Calculated properties

Calculations on Ba2IrBiO6 [P-1] with GGA-PBEsol yield a density of states within about 0.4 eV of the Fermi level of 0.441 states/eV per atom, a spin polarisation near the Fermi level of -42.86 %, a shear modulus (Hill average) of 26.84 GPa, a Young's modulus (Hill average) of 75.54 GPa, a largest spin moment on one atom of 0.912 μB and a Poisson's ratio (Hill average) of 0.407.
Calculations on LaYMg2Cd4 [P4/mmm, No. 123] with vdW-DF-cx yield a density of states within about 0.4 eV of the Fermi level of 0.393 states/eV per atom.